hydroxylated m-ZrO2(-111) at a bridging OH coverage of 4.5 nm⁻², surface O atom (bonded to Zr, and to Zr of the adsorbate; 0.6 Å above the adsorbate-free surface's top heavy atom; one of 2 alike) beside the adsorbed product of the step O-H* + (O)2Zr(NMe2)2* → (O)3Zr(NMe2)* + HNMe2 (earlier: Zr(NMe2)4 binds at O-H and loses NMe2 as HNMe2, then the grafted group loses NMe2 as HNMe2 to another O-H), surface coverage 0.75 nm⁻²; PBEsol ΔSCF on r2SCAN+rVV10 geometries (remark: its lab check passed, but had no case like this; the product may have lower forms); O 1s BE (vs. E_vac of the adsorbate-free surface, one-point calibration to experiment) 534.00 eV; ΔBE(O 1s) vs. the substrate peak -0.83 eV
β-Si3N4(0001) with 6.0 OH and 6.0 NH per nm², surface O atom (bonded to Si, and to Zr of the adsorbate; accepting 2 H bonds from N; level with the adsorbate-free surface's top heavy atom) beside reacted Zr(NMe2)4 (turned into C8H25N4Zr (with H from the slab, on O)), coverage 0.67 per nm²; PBEsol ΔSCF on r2SCAN+rVV10 geometries (remark: its lab check passed, but had no case like this; the surface is metastable, as it has a lower form; other products may be lower); O 1s BE (vs. E_vac of the adsorbate-free surface, one-point calibration to experiment) 535.96 eV
amorphous Ta2O5 surface at a coverage of 4.7 OH per nm², surface O atom (bonded to 2 Ta, and to Ti of the adsorbate; 2.6 Å below the adsorbate-free surface's top heavy atom) beside the adsorbed product of the step O-Ti(OiPr)3* + H2O → O-Ti(OH)(OiPr)2* + iPrOH (earlier: Ti(OiPr)4 binds at O-H and loses OiPr as iPrOH), surface coverage 0.79 nm⁻²; r2SCAN ΔSCF on r2SCAN+rVV10 geometries (remark: its lab check passed, but had no case like this; one small patch, and a learned potential made the glass; the surface is metastable, as it has a lower form; the product may have lower forms); O 1s BE (vs. E_vac of the adsorbate-free surface, one-point calibration to experiment) 535.51 eV; ΔBE(O 1s) vs. the substrate peak 0.28 eV; initial-state contribution to the O 1s core-level shift relative to the substrate peak 0.26 eV; final-state (screening) contribution to the O 1s binding energy shift from the substrate line 0.02 eV
TiN(001)/m-HfO2(010)/TiN(001) (+7.5 O/nm²), O atom (bonded to 2 Ti at 1.92 to 2.11 Å and 1 Hf at 2.07 Å; 2.9 Å from the defect's centre; 1.8 Å into the monoclinic HfO2(010) from the electrode's outer plane) at N on O's site (1.5 Å into the monoclinic HfO2(010) from the electrode's outer plane) in a stack; r2SCAN ΔSCF (remark: atoms' shifts narrowly missed their lab check; one small model of the interface; includes a wider rearrangement of the stack; the oxide's binding energies are probably too high); Fermi-level-referenced O 1s binding energy (calibrated with one measured line) 529.43 eV
pristine Cu2O(111), O atom (in C5HF6O2; bonded to C, and to Cu of the surface; one of 2 alike) of reacted hexafluoroacetylacetone (enol) (split into C5HF6O2 (on Cu) and H (on O)), surface coverage 0.81 nm⁻²; HSE06 ΔSCF on r2SCAN+rVV10 geometries (remark: its lab check passed, but had no case like this; another termination may be more stable; the surface is metastable, as it has a lower form; includes a rearrangement of the slab; other products may be lower; less sure, as electrons probably drifted into a level that the hole pulls down); O 1s BE (vs. E_vac of the adsorbate-free surface, one-point calibration to experiment) 537.40 eV; ΔBE(O 1s) vs. the substrate peak 1.73 eV
hydroxylated m-HfO2(-111) surface with terminal OH, bridging OH and H2O coverages of 2.3, 2.3 and 2.3 nm⁻², surface O atom (bonded to 2 H and Hf; donating an H bond to Cl; 0.2 Å above the adsorbate-free surface's top heavy atom; one of 2 alike) beside reacted SiCl4 (split into Cl3Si (on Hf and O) and Cl (with no bond to the surface)), surface coverage 0.76 nm⁻²; r2SCAN ΔSCF on r2SCAN+rVV10 geometries (remark: its lab check passed, but had no case like this; other products may be lower); O 1s BE (vs. E_vac of the adsorbate-free surface, one-point calibration to experiment) 537.90 eV; ΔBE(O 1s) vs. the substrate peak 3.16 eV; initial-state contribution to the O 1s core-level shift relative to the substrate peak 1.54 eV; final-state (screening) contribution to the O 1s binding energy shift from the substrate line 1.62 eV
(0001) surface of AlN with three fluorine atoms for every four outermost aluminum atoms, O atom (bonded to H and C, and to Al of the surface; donating an H bond to F) of intact adsorbed MeOH, surface coverage 1.00 nm⁻²; PBEsol ΔSCF on r2SCAN+rVV10 geometries (remark: its lab check passed, but had no case like this; the slab has an unscreened polarization field; the slab's own field lowers the top's lines by roughly 0.55 eV against the substrate's; a bond of the surface opens); O 1s BE (vs. E_vac of the adsorbate-free surface, one-point calibration to experiment) 540.09 eV
W(110), with half a layer of O in threefold hollows (2×1), surface O atom (bonded to 3 W, and to Ti of the adsorbate; 0.1 Å above the adsorbate-free surface's top heavy atom; one of 2 alike) beside the adsorbed product of the step Ti(NMe2)4 → Ti(NMe2)3* + NMe2*, coverage 0.88 per nm²; PBEsol ΔSCF on r2SCAN+rVV10 geometries (remark: its lab check passed, but had no case like this; the product may have lower forms); O 1s core-level binding energy relative to E_F (calibrated against one experimental peak) 531.30 eV